Computed values

the reaction H2O* + O* → 2 OH* on Mo/Si-terminated tetragonal MoSi2(110) | harmonic transition-state theory on optB88-vdW//rev-vdW-DF2 (remark: the same calculation in rev-vdW-DF2 missed its lab check on barriers) | log10 of the reverse rate constant in s⁻¹ at 300 °C, per site at unit coverages: 11.7